| Crystal | Symmetry | Case | Functional | Remark | Result | measured |
|---|---|---|---|---|---|---|
| α-cristobalite silicon(IV) oxide | - | Nb-for-Si substitution (NbSi), with 25% niobium | HSEsol | doubtful: the cells may differ in a second way, such as a distortion that only some of them made, so their differences needn't come from the stated change | computed max. energy gap near EF 3.186 eV; computed E_gap (HOMO-LUMO) 2.315 eV | undoped SiO2 (amorphous, fused silica): band gap 8.7 eV |
| Pb4SnSe3S2 | Cm, monoclinic | - | DFT-PBEsol | - | lattice parameter along the a axis 7.327 Å; unit-cell parameter b 4.245 Å; cell parameter along the c axis 17.49 Å; volumetric mass density 7.700 g/cm^3; mean nearest-neighbour (NN) spacing 2.976 Å; average distance from S to its 6 nearest neighbors 2.962 Å | - |